{"formula": "ABC-type thermal ALD of Ru on Ru(0001) (A = Ru(cod)(CO)3, B = O3, C = H2)", "case": "doses: 10 Pa for 2 s then 100 Pa for 10 s then 100 Pa for 10 s, with 5 s purges, cod: 1,5-cyclooctadiene", "xc": "a mean-field microkinetic model on r2SCAN+rVV10//rev-vdW-DF2 (worse than guessing on published processes)", "remark": "this model missed its lab check; the model has no sink for the precursor's carbon, so any that stays limits growth; no growth of Ru, with solid C favoured; that may be false, as this functional puts deposition too far uphill", "net Ru growth per cycle (300 °C) [atoms/nm²]": 0.00}